First-principles data

* anti-NiAs-type NbN, (101̄0) surface plane, 10.2 Å film: DFT-PBEsol work function φ 3.77 eV; vs lab value: NbN (phase not stated): work function = 3.92 eV
* MoTa [Pm3̄m]: DFT-PBE K0 230 GPa
* θ-Al2O3 [C2/m], (001) surface, 5.5 Å film: BLYP (remark: doubtful: it includes the strain energy of another functional's geometry) surface energy per unit area 0.96 J m⁻²; vs lab value: Al2O3 (phase not stated): mean surface energy = 0.905 J/m² (face)
* Hf3SnSe2S6 [C2/m], sheet, 1 layer: r2SCAN+D3(BJ) ionization energy 6.57 eV
* Ni5Pd3Si2Ge6 [Pm]: PET-OMat-S (machine-learned potential) transverse sound velocity vt of the polycrystalline aggregate 2.417 km s⁻¹, θD^el 331.9 K
* fluorite-type CoSi₂ [Fm3̄m]: DFT-PBEsol DOS within ~0.4 eV of EF 0.326 states/eV per atom
* delta-Al₃Pd₂, neutral oxygen interstitial, 30-atom cell, Pd-rich: DFT-PBE (remark: doubtful: it includes the strain energy of another functional's geometry) E_f -1.48 eV
* RuNi [P4/mmm], (1 1 0) surface plane, 9.0 Å film: DFT-PBEsol computed Eg 0.00 eV
* Ga₃Al₃AsP₅ [Cm]: DFT-PBEsol (remark: doubtful) me* 0.35 mₑ
* TiSbSe₂Te₂ [Pm], two-dimensional structure, 2 layers: LDA+SOC DOS within ~0.2 eV of EF 0.364 states/eV per atom
* t-Te, neutral single vacancy, 27-atom cell: rev-vdW-DF2 computed E_gap (HOMO-LUMO) 0.000 eV
* CuAl₂ [P3̄m1], (101̄0) surface plane, 14.7 Å film: DFT (r2SCAN) computed Eg 0.00 eV; vs lab value: bulk CuAl2 (CuAl2 type, I4/mcm): band gap = 0 eV (a metal, no gap)
* hexagonal diamond Sn [P6₃/mmc], (0001) surface plane, 3.8 Å film, hydrogen-capped: rSCAN computed Eg 0.97 eV; vs lab value: bulk Sn (α, Fd-3m): band gap = 0.0 eV (0 K)
* vaesite (NiS₂), neutral nickel-on-sulfur antisite, 24-atom cell, Ni-rich: DFT (LDA) E_f 0.62 eV
* HgCd₃Te₄ [P4̄3m]: Stillinger-Weber (force field) largest normal-mode wavenumber at the simulation cell's Brillouin-zone center 198.9 cm-1, mixing enthalpy with respect to F4̄3m CdTe and F4̄3m HgTe 0.017 meV/atom
* TiGeSi [Fdd2], (1 0 0) surface plane, 4.9 Å film: DFT (LDA) work function φ 4.88 eV